Calculated properties

| crystal | space group | system | functional | remark | change in relaxed work of separation per Ti atom (bulk-to-surface segregation energy, negative if embrittling) [eV] | relative shift of the relaxed separation work from the pure-crystal value [%] |
|---|---|---|---|---|---|---|
| Al | Fm-3m | cleavage through a sheet of Ti on Al sites in the (111) plane, 3.63 Ti per nm² or 1 per 4 primitive cells of the plane, neutral cell, cut between atomic planes 2.30 Å apart | PBEsol on rescaled r2SCAN geometries | the same calculation in r2SCAN missed its lab check; may be of another magnetic state | 0.41 | 12.0 |
| Ru | P63/mmc | cleavage fracture on a (0001) plane decorated with Ti_Ru substitutional defects, 3.95 Ti per nm² or 1 per 4 primitive cells of the plane, neutral cell, cut between atomic planes 2.13 Å apart | r2SCAN+rVV10 on r2SCAN geometries | the same calculation in r2SCAN missed its lab check | -0.26 | -2.5 |
| Cu | Fm-3m | cleavage fracture on a (111) plane decorated with Ti_Cu substitutional defects, 4.52 Ti per nm² or 1 per 4 primitive cells of the plane, neutral cell, cut between atomic planes 2.06 Å apart | PBEsol on rescaled r2SCAN geometries | the same calculation in r2SCAN missed its lab check; may be of another magnetic state | -0.08 | -1.8 |